Task: estimate the r2SCAN+rVV10 result for ordered In0.5Ga0.5P (No. 156) (remark: doubtful: it includes the strain energy of another functional's geometry).
Answer: formation energy from the elements -0.4 eV/atom

Task: estimate the PET-OMat-S (machine-learned potential) result for ordered W0.5Mo0.5O3 (No. 25) ((010) in-plane biaxial strain of +2%, no out-of-plane cell relaxation).
Answer: E(ε) − E(0) 13.08 meV/atom and mean in-plane stress (negative in compression) 6.819 GPa

Q: What does DFT (LDA) give for PdTeSe (P3m1)?
A: The DOS near EF (about ±0.2 eV) is 0.425 states/eV per atom and the average vF is 6.449 10⁵ m/s.

Q: What does DFT (LDA) give for marcasite ruthenium diphosphide (uniaxial ε_[100] = +3%, ε⊥ = 0)?
A: The effective mass of electrons is 0.61 mₑ.

Q: What does DFT (LDA) give for ZrTiS4 (P-4m2)?
A: The length of lattice vector a is 4.244 Å, the c is 6.137 Å, the crystallographic density Dx is 4.015 g/cm³, the ⟨dNN⟩ is 2.459 Å, the shortest Ti nearest-neighbour distance is 2.424 Å and the d_max from Ti to its first coordination shell is 2.424 Å.

Task: estimate the PBE+U result for Co4Na2O7Zn2 (No. 102).
Answer: formation energy from the elements -1.4 eV/atom

Task: estimate the PET-OMat-S (machine-learned potential) result for Ag2Cu3NiSn2 (Pm) (-3% biaxial strain in the (100) plane).
Answer: average volume per atom 16 Å³/atom

Task: estimate the DFT-PBE result for Al5CoTaTi (No. 123).
Answer: B0 129 GPa